Relaxed structures from a DFT study of the Ga vacancy at the As core of the perfect 60° dislocation in GaAs (F-43m)

They can include metastable forms and reference structures, such as a clean host or a free molecule. Learned potentials proposed many of the starting structures, and made any amorphous part.

The defect in the dipole's cell (As288Ga287, net moment 1 μB), relaxed in r2SCAN:
575
Lattice="18.9511 -19.7375 -0.8986 22.6495 19.7375 0.508 0 0 16.0337" pbc="T T T"
As 24.808 -0.426 -0.206
As 23.014 -3.705 0.039
Ga 18.334 -2.912 0.042
Ga 25.318 -2.86 0.034
As 12.89 -0.52 0.04
As 16.109 -3.807 0.149
As 20.646 -16.861 0.198
Ga 23.024 -16.019 0.189
As 23.188 -13.552 0.229
Ga 25.551 -12.753 0.245
As 25.605 -10.261 0.236
Ga 20.929 -9.456 0.227
As 20.876 -6.994 0.181
As 27.955 -6.899 0.219
Ga 16.284 -6.238 0.243
Ga 23.181 -6.168 0.158
As 30.336 -3.42 0.198
Ga 16.124 -16.047 0.257
As 16.278 -13.596 0.317
Ga 18.582 -12.752 0.259
As 18.628 -10.298 0.27
Ga 27.948 -9.416 0.28
Ga 30.3 -5.976 0.279
Ga 11.976 -2.91 0.349
Ga 14.078 -9.52 0.377
As 14.029 -7.107 0.378
As 11.784 -10.299 0.5
Ga 32.88 -2.732 0.492
Ga 9.556 -6.199 0.601
As 7.241 -6.967 0.7
As 9.669 -3.766 0.671
As 40.438 -0.44 0.652
As 33.504 -0.312 0.728
Ga 35.917 0.444 0.683
Ga 5.227 -2.837 0.826
As 36.459 2.866 0.827
Ga 8.394 0.352 0.88
As 5.87 -0.438 0.984
Ga 1.21 0.439 1.034
Ga 32.13 3.969 0.998
As 32.125 6.357 1.049
Ga 34.44 7.034 0.95
As 8.848 2.793 1.094
As 29.894 3.11 1.138
Ga 29.849 10.344 1.148
Ga 11.368 3.52 1.165
Ga 27.568 7.103 1.232
As 27.552 9.532 1.245
As 11.305 6.053 1.258
As 25.316 6.207 1.35
Ga 13.642 6.945 1.327
As 13.655 9.465 1.28
Ga 16.001 10.281 1.349
Ga 22.973 10.283 1.343
Ga 25.352 13.597 1.32
As 16.188 2.827 1.44
Ga 25.435 3.759 1.414
As 18.383 6.144 1.41
Ga 20.692 6.978 1.404
As 20.666 9.442 1.373
As 23.044 12.74 1.367
As 16.068 12.768 1.353
Ga 18.43 13.56 1.391
As 18.631 16.023 1.45
As 25.549 16.048 1.39
As 23.199 2.871 1.512
Ga 18.503 3.673 1.493
Ga 21.009 16.861 1.453
Ga 16.699 0.408 1.694
As 14.558 -0.737 1.826
As 21.352 -0.435 1.789
As 28.259 -0.348 1.791
Ga 23.608 0.432 1.756
Ga 21.796 -2.876 2.015
As 19.526 -3.725 2.065
As 26.599 -3.643 2.082
Ga 28.946 -2.759 2.132
Ga 30.261 0.907 2.07
As 17.202 -16.89 2.247
Ga 19.538 -16.027 2.209
Ga 22.039 -12.732 2.235
As 22.093 -10.266 2.234
Ga 24.422 -9.445 2.231
As 24.387 -6.968 2.177
Ga 19.703 -6.181 2.182
Ga 26.713 -6.122 2.2
Ga 15.032 -3.104 2.237
As 19.711 -13.569 2.257
Ga 15.183 -12.749 2.337
As 29.113 -10.294 2.303
Ga 17.489 -9.48 2.282
As 17.431 -7.037 2.254
As 31.476 -6.872 2.314
As 15.206 -10.318 2.371
Ga 12.894 -6.335 2.405
As 12.81 -3.936 2.393
Ga 10.631 -9.509 2.514
Ga 33.857 -6.115 2.453
As 34.019 -3.631 2.502
As 10.614 -7.106 2.57
Ga 36.459 -2.862 2.56
Ga 6.104 -6.182 2.724
Ga 8.532 -3.044 2.726
As 36.975 -0.432 2.676
Ga 39.361 0.414 2.664
As 6.223 -3.752 2.805
Ga 32.568 0.732 2.774
Ga 35.458 3.785 2.851
As 35.536 6.206 2.933
As 9.141 -0.683 3.007
As 2.341 -0.418 3.001
Ga 4.754 0.427 2.993
As 33.165 3.087 2.971
As 5.222 2.868 3.078
Ga 7.663 3.625 3.102
Ga 30.989 7.123 3.073
As 30.962 9.525 3.13
Ga 28.75 3.91 3.158
As 7.76 6.121 3.151
As 28.712 6.318 3.218
Ga 10.133 6.915 3.239
As 12.666 2.716 3.28
As 24.119 9.464 3.338
Ga 12.485 10.334 3.264
Ga 26.403 10.319 3.263
As 26.453 12.756 3.306
As 26.585 2.923 3.424
Ga 14.98 3.631 3.433
As 14.87 6.124 3.356
As 21.873 6.165 3.413
Ga 17.195 6.969 3.401
Ga 24.154 7.015 3.357
As 17.178 9.448 3.361
Ga 19.508 10.266 3.376
As 19.581 12.732 3.39
Ga 21.914 13.566 3.38
As 22.125 16.023 3.44
Ga 24.468 16.892 3.406
As 19.739 2.859 3.528
Ga 22.016 3.708 3.497
Ga 13.189 0.272 3.571
Ga 27.029 0.508 3.742
As 17.879 -0.449 3.775
As 24.807 -0.421 3.805
Ga 20.141 0.416 3.752
As 23.012 -3.699 4.05
Ga 25.316 -2.856 4.042
Ga 18.367 -2.88 4.057
As 20.656 -16.865 4.197
Ga 23.034 -16.03 4.188
As 23.191 -13.56 4.233
As 25.607 -10.268 4.242
Ga 20.928 -9.453 4.237
As 20.876 -6.991 4.193
As 27.956 -6.904 4.227
Ga 23.18 -6.163 4.167
As 16.171 -3.827 4.235
As 30.335 -3.422 4.206
Ga 16.122 -16.047 4.263
As 16.277 -13.595 4.326
Ga 25.554 -12.762 4.25
Ga 18.58 -12.75 4.269
As 18.627 -10.295 4.283
Ga 27.95 -9.423 4.286
Ga 16.296 -6.258 4.285
Ga 30.299 -5.979 4.288
Ga 14.076 -9.51 4.392
As 14.031 -7.094 4.404
Ga 11.687 -3.074 4.385
As 11.176 -0.703 4.382
As 11.78 -10.283 4.499
Ga 32.879 -2.733 4.5
Ga 9.482 -6.358 4.608
As 40.458 -0.443 4.645
As 7.17 -7.042 4.711
As 9.484 -3.974 4.71
As 33.501 -0.313 4.736
Ga 35.913 0.443 4.69
Ga 5.215 -2.852 4.839
As 36.457 2.865 4.834
As 5.766 -0.437 5.033
Ga 1.244 0.433 5.012
Ga 8.193 0.36 5.009
Ga 32.129 3.974 5.005
Ga 34.437 7.047 4.954
As 8.837 2.769 5.123
As 29.893 3.113 5.145
As 32.124 6.363 5.055
Ga 27.555 7.08 5.241
Ga 29.814 10.288 5.158
Ga 11.371 3.454 5.26
As 11.315 6.009 5.258
Ga 13.649 6.929 5.336
As 13.656 9.453 5.287
As 27.523 9.5 5.254
Ga 25.35 13.594 5.326
Ga 25.428 3.749 5.422
As 18.396 6.158 5.422
As 25.304 6.194 5.358
Ga 20.703 6.987 5.413
As 20.671 9.448 5.381
Ga 16.001 10.276 5.357
Ga 22.977 10.285 5.35
As 23.042 12.741 5.374
As 16.068 12.765 5.36
Ga 18.431 13.558 5.397
As 25.539 16.045 5.396
As 16.243 2.841 5.492
As 23.191 2.867 5.52
Ga 18.543 3.693 5.514
As 18.635 16.022 5.454
Ga 21.016 16.861 5.452
As 14.456 -0.535 5.697
Ga 16.681 0.4 5.748
As 21.341 -0.435 5.803
As 28.257 -0.345 5.802
Ga 23.599 0.431 5.767
Ga 21.802 -2.872 6.033
As 19.532 -3.713 6.085
As 26.599 -3.639 6.088
Ga 28.946 -2.756 6.14
Ga 30.259 0.911 6.081
As 17.204 -16.895 6.249
Ga 19.539 -16.032 6.208
Ga 22.038 -12.733 6.236
As 22.094 -10.267 6.238
Ga 24.421 -9.443 6.233
As 24.388 -6.966 6.182
Ga 19.706 -6.172 6.194
Ga 26.712 -6.117 6.203
Ga 14.941 -2.935 6.154
As 19.712 -13.574 6.26
Ga 15.183 -12.749 6.346
As 29.116 -10.309 6.305
Ga 17.492 -9.484 6.302
As 17.439 -7.041 6.287
As 31.477 -6.877 6.32
As 15.207 -10.318 6.38
Ga 12.879 -6.291 6.414
As 12.762 -3.878 6.395
Ga 10.637 -9.523 6.531
Ga 33.858 -6.118 6.46
As 34.021 -3.633 6.509
As 10.614 -7.124 6.587
Ga 36.462 -2.864 6.565
Ga 6.082 -6.203 6.74
As 36.979 -0.434 6.677
Ga 39.367 0.41 6.656
As 6.177 -3.77 6.832
Ga 8.479 -3.083 6.764
Ga 32.569 0.734 6.782
Ga 35.458 3.788 6.856
As 35.535 6.21 6.936
As 2.296 -0.418 7.021
Ga 4.678 0.437 7.033
As 33.165 3.09 6.977
As 9.079 -0.715 7.068
As 5.21 2.867 7.091
Ga 7.656 3.628 7.127
Ga 30.989 7.117 7.085
As 30.962 9.518 7.139
Ga 28.748 3.905 7.168
As 7.758 6.121 7.162
As 28.71 6.312 7.228
Ga 10.138 6.894 7.242
As 12.657 2.717 7.345
As 24.111 9.458 7.349
Ga 12.485 10.327 7.27
Ga 26.393 10.308 7.274
As 26.433 12.744 7.319
As 26.581 2.92 7.434
As 14.869 6.13 7.372
As 21.871 6.163 7.424
Ga 17.197 6.97 7.413
Ga 24.151 7.01 7.368
As 17.177 9.448 7.371
Ga 19.507 10.265 7.385
As 19.578 12.731 7.399
Ga 21.91 13.563 7.388
As 22.115 16.02 7.447
Ga 24.455 16.887 7.415
As 19.748 2.862 7.549
Ga 14.978 3.644 7.452
Ga 22.022 3.708 7.512
Ga 13.155 0.265 7.589
As 17.872 -0.44 7.811
As 24.798 -0.424 7.818
Ga 20.137 0.417 7.774
Ga 27.021 0.506 7.753
As 23.018 -3.7 8.062
Ga 18.335 -2.873 8.061
Ga 25.32 -2.857 8.054
As 20.644 -16.865 8.203
Ga 23.018 -16.018 8.194
As 23.186 -13.552 8.237
As 25.605 -10.258 8.244
Ga 20.932 -9.455 8.244
As 20.88 -6.992 8.201
As 27.956 -6.896 8.226
Ga 23.183 -6.165 8.176
As 16.097 -3.743 8.176
As 30.338 -3.419 8.212
Ga 16.126 -16.054 8.268
As 16.28 -13.603 8.33
Ga 18.585 -12.761 8.277
Ga 25.546 -12.75 8.256
As 18.634 -10.307 8.292
Ga 27.947 -9.412 8.281
Ga 16.266 -6.194 8.273
Ga 30.301 -5.976 8.292
Ga 14.074 -9.503 8.394
As 14.019 -7.08 8.4
Ga 11.651 -3.049 8.412
As 11.132 -0.681 8.448
As 11.784 -10.296 8.511
Ga 32.883 -2.731 8.506
Ga 9.473 -6.377 8.619
As 7.16 -7.053 8.722
As 9.469 -3.993 8.73
As 40.43 -0.444 8.655
As 33.508 -0.311 8.741
Ga 35.923 0.444 8.695
As 36.458 2.867 8.84
Ga 5.174 -2.857 8.861
Ga 8.133 0.338 9.045
Ga 1.196 0.437 9.024
Ga 32.13 3.971 9.014
Ga 34.441 7.036 8.964
As 5.709 -0.439 9.053
As 8.807 2.753 9.147
As 32.125 6.358 9.065
As 29.894 3.109 9.153
Ga 29.81 10.277 9.167
Ga 11.333 3.457 9.303
As 11.302 6.015 9.277
Ga 27.552 7.073 9.25
As 13.653 9.453 9.297
As 27.518 9.493 9.263
Ga 25.335 13.586 9.339
Ga 25.426 3.744 9.434
As 18.39 6.154 9.434
As 25.301 6.188 9.369
Ga 13.64 6.928 9.354
Ga 20.697 6.982 9.424
As 20.664 9.443 9.391
Ga 15.999 10.274 9.368
Ga 22.969 10.279 9.361
As 23.03 12.735 9.385
As 16.067 12.764 9.37
Ga 18.43 13.556 9.407
As 25.509 16.037 9.411
As 16.227 2.839 9.509
As 23.189 2.863 9.534
Ga 18.531 3.688 9.527
As 18.631 16.02 9.464
Ga 21.01 16.857 9.464
As 14.387 -0.512 9.8
As 21.323 -0.437 9.827
As 28.262 -0.349 9.805
Ga 16.64 0.395 9.779
Ga 23.587 0.426 9.783
Ga 21.792 -2.875 10.035
As 19.519 -3.714 10.08
As 26.603 -3.644 10.097
Ga 28.949 -2.76 10.148
Ga 30.264 0.905 10.083
Ga 19.539 -16.035 10.222
Ga 22.041 -12.735 10.248
As 22.097 -10.269 10.248
Ga 24.424 -9.444 10.243
As 24.391 -6.968 10.191
Ga 19.701 -6.173 10.197
Ga 26.716 -6.123 10.212
Ga 14.931 -2.916 10.169
As 17.203 -16.895 10.261
As 19.715 -13.577 10.272
Ga 15.185 -12.755 10.347
As 29.107 -10.273 10.302
Ga 17.489 -9.478 10.294
As 17.429 -7.03 10.26
As 31.477 -6.868 10.327
As 15.208 -10.325 10.375
Ga 12.874 -6.303 10.419
As 12.761 -3.888 10.387
Ga 10.638 -9.537 10.54
Ga 33.858 -6.113 10.469
As 34.021 -3.629 10.517
As 10.613 -7.141 10.593
Ga 36.462 -2.862 10.576
As 36.978 -0.432 10.69
Ga 39.365 0.411 10.677
Ga 6.07 -6.214 10.75
As 6.148 -3.784 10.844
Ga 8.449 -3.115 10.775
Ga 32.573 0.732 10.789
Ga 35.459 3.786 10.867
As 35.536 6.207 10.949
As 2.25 -0.416 11.026
Ga 4.606 0.457 11.026
As 33.166 3.089 10.987
As 8.922 -0.727 11.12
As 5.185 2.877 11.093
Ga 7.626 3.644 11.141
Ga 30.989 7.111 11.093
As 30.961 9.511 11.148
Ga 28.75 3.901 11.177
As 7.746 6.137 11.161
As 28.709 6.308 11.236
Ga 10.113 6.947 11.234
Ga 12.484 10.34 11.276
Ga 26.386 10.301 11.283
As 26.423 12.736 11.328
As 12.606 2.765 11.403
As 26.584 2.917 11.443
As 14.858 6.125 11.388
As 21.864 6.154 11.434
Ga 17.187 6.963 11.426
Ga 24.144 7.003 11.377
As 17.173 9.443 11.383
As 24.104 9.451 11.358
Ga 19.504 10.261 11.397
As 19.575 12.727 11.41
Ga 21.906 13.56 11.402
Ga 24.443 16.885 11.435
Ga 14.955 3.633 11.469
Ga 22.01 3.697 11.523
As 22.106 16.018 11.462
As 19.73 2.853 11.563
Ga 13.103 0.338 11.732
As 24.81 -0.428 11.818
Ga 20.092 0.407 11.797
Ga 27.031 0.503 11.756
As 17.808 -0.449 11.856
As 16.12 -3.786 12.147
As 23.012 -3.704 12.064
Ga 18.337 -2.878 12.064
Ga 25.317 -2.862 12.059
As 20.644 -16.864 12.221
Ga 23.018 -16.023 12.213
As 20.878 -6.995 12.203
As 27.957 -6.899 12.241
Ga 23.182 -6.168 12.181
As 30.338 -3.42 12.222
Ga 16.126 -16.05 12.279
As 16.279 -13.598 12.339
As 23.189 -13.555 12.252
Ga 18.583 -12.755 12.282
Ga 25.55 -12.75 12.268
As 18.63 -10.3 12.291
As 25.605 -10.259 12.257
Ga 20.931 -9.457 12.25
Ga 27.948 -9.415 12.299
Ga 16.276 -6.228 12.265
Ga 30.301 -5.976 12.303
Ga 14.078 -9.526 12.393
As 14.03 -7.111 12.389
Ga 11.637 -3.139 12.414
As 11.039 -0.769 12.389
As 11.781 -10.293 12.528
Ga 32.882 -2.731 12.516
Ga 9.473 -6.407 12.626
As 7.158 -7.063 12.728
As 9.45 -4.031 12.731
As 40.438 -0.442 12.676
Ga 35.919 0.443 12.707
As 33.505 -0.312 12.751
Ga 5.18 -2.852 12.881
As 36.459 2.865 12.85
As 5.613 -0.418 13.037
Ga 32.131 3.971 13.024
Ga 34.439 7.039 12.976
Ga 7.979 0.339 13.111
Ga 1.21 0.438 13.058
As 8.773 2.757 13.127
As 32.124 6.359 13.076
As 29.895 3.111 13.164
Ga 29.807 10.271 13.174
As 11.273 6.099 13.254
Ga 27.551 7.071 13.258
As 13.651 9.469 13.302
As 27.515 9.49 13.271
Ga 11.305 3.586 13.367
Ga 25.428 3.744 13.44
As 18.378 6.135 13.444
As 25.301 6.187 13.376
Ga 13.629 6.95 13.362
Ga 20.687 6.971 13.433
As 20.661 9.436 13.401
Ga 15.998 10.281 13.377
Ga 22.968 10.276 13.372
As 23.033 12.733 13.397
As 16.067 12.769 13.378
Ga 18.429 13.559 13.417
Ga 25.339 13.588 13.353
As 25.514 16.039 13.428
As 16.181 2.816 13.536
As 23.192 2.86 13.539
Ga 18.498 3.662 13.54
As 18.63 16.022 13.475
Ga 21.008 16.86 13.479
As 21.35 -0.444 13.81
As 28.262 -0.348 13.815
Ga 23.605 0.424 13.778
Ga 16.554 0.367 13.853
Ga 21.791 -2.883 14.043
As 14.293 -0.651 13.952
As 19.519 -3.725 14.084
As 26.601 -3.644 14.106
Ga 14.955 -3.029 14.138
Ga 30.263 0.907 14.095
Ga 19.538 -16.029 14.235
As 24.388 -6.968 14.201
Ga 19.703 -6.181 14.201
Ga 26.714 -6.122 14.223
Ga 28.947 -2.759 14.157
As 17.202 -16.891 14.272
As 19.712 -13.571 14.28
Ga 22.04 -12.734 14.258
As 22.094 -10.267 14.257
As 29.109 -10.281 14.327
Ga 17.49 -9.483 14.302
Ga 24.423 -9.445 14.254
As 17.432 -7.039 14.267
As 31.476 -6.868 14.338
Ga 15.185 -12.752 14.359
As 15.207 -10.322 14.389
Ga 12.878 -6.375 14.41
As 12.787 -3.984 14.357
Ga 33.857 -6.113 14.479
As 34.02 -3.629 14.528
Ga 10.629 -9.531 14.56
As 10.604 -7.133 14.617
Ga 36.46 -2.861 14.587
Ga 8.54 -2.971 14.744
As 36.976 -0.432 14.701
Ga 39.362 0.414 14.69
Ga 6.107 -6.174 14.756
As 6.24 -3.741 14.841
As 9.314 -0.656 14.849
Ga 32.571 0.732 14.799
Ga 35.46 3.784 14.876
As 33.167 3.087 14.996
As 35.537 6.205 14.957
As 2.282 -0.415 15.061
Ga 4.662 0.444 15.092
As 5.196 2.875 15.114
Ga 7.639 3.643 15.126
Ga 30.987 7.114 15.105
Ga 28.749 3.905 15.186
As 7.752 6.135 15.179
As 28.709 6.312 15.245
As 30.958 9.515 15.158
As 12.518 2.615 15.268
Ga 10.125 6.935 15.263
Ga 12.484 10.339 15.289
Ga 26.403 10.319 15.293
As 26.455 12.757 15.336
Ga 14.79 3.613 15.432
As 14.844 6.118 15.383
As 21.872 6.161 15.441
Ga 17.172 6.958 15.428
Ga 24.153 7.013 15.385
As 17.171 9.442 15.388
As 24.119 9.463 15.367
Ga 19.501 10.261 15.404
As 19.576 12.728 15.418
Ga 21.907 13.562 15.41
As 26.584 2.919 15.451
Ga 22.018 3.705 15.526
As 22.111 16.02 15.473
Ga 24.448 16.889 15.45
As 19.742 2.853 15.561
As 17.906 -0.473 15.803
Ga 20.155 0.413 15.773
Ga 27.029 0.505 15.766
